Computed values

At the r2SCAN+U level, MgV2O3 (space group No. 194) shows a maximum local moment m_max of 2.16 μ_B, a magnetization of 0.00 T and an energy advantage of parallel spin alignment over the best alternative arrangement of -374 meV per magnetic atom.
At the r²SCAN level, LiMnCo4Si2 (space group I41/amd) shows a maximum local moment m_max of 3.00 μ_B, a magnetization of 0.69 T, a magnitude of the spin polarisation of the Fermi-level density of states of 38 % and an energy advantage of parallel spin alignment over the best alternative arrangement of 46 meV per magnetic atom.